Te₂O₅(101̄) (P2₁) on a SiC₂N₄(111) (Pn3̄m) substrate was studied in r2SCAN+rVV10, where its interfacial work of separation equals 0.81 J/m2, its shortest distance across the interface equals 1.65 Å and its interfacial dipole equals 0.00 eV.